As₂F₃₀Mn₅ in P-1, No. 2
functional: r²SCAN+U
calculated energy gap: 1.9 eV

I₃STa in P2/c, No. 13
functional: r²SCAN+rVV10
heat of formation: -0.6 eV/atom

gallium(III) phosphate in Cmcm, No. 63
functional: DFT (PBE)
heat of formation: -2.0 eV/atom
observed: GaPO4 (trigonal, P3121): formation enthalpy -1413 kJ/mol

sodium nickel dioxide in P2/c, No. 13
functional: r2SCAN meta-GGA
heat of formation: -1.4 eV/atom

MnO₆Sr₂Tc in R-3, No. 148
functional: r2SCAN meta-GGA
max. atomic moment: 2.33 μB
μ_0M_s: 0.01 T
absolute DOS spin polarization at E_F: 36 %
energy of the lowest non-ferromagnetic order relative to the ferromagnetic state: -172 meV per magnetic atom

BaF₄Pb in P2₁/m, No. 11, nonmagnetic calculation
functional: PBE0
calculated energy gap: 7.0 eV

lutetium oxide hydroxide in Pmn2₁, No. 31
functional: HSE06 hybrid DFT
heat of formation: -2.7 eV/atom

Cl₆Hg₃S₂Ti in P-3m1, No. 164
functional: r²SCAN+rVV10
net magnetic moment μ: 0.0 μB per atom